First-principles data

## PtSbTe in P213
G0W0@r2SCAN results
G0W0 quasiparticle lifetime of electrons 2 eV above the Fermi level: 6.4 fs
electron IMFP at 2 eV (G0W0): 2.2 nm
electron IMFP at 5 eV (G0W0): 1.4 nm
quasihole lifetime at 2 eV from one-shot GW: 12.8 fs
hot-hole inelastic mean free path λ_h at 2 eV from one-shot GW: 3.8 nm

## (010) orthorhombic sodium octahydrotriborate surface in Pmmn
r2SCAN+rVV10 results
surface formation energy: 0.1 J/m^2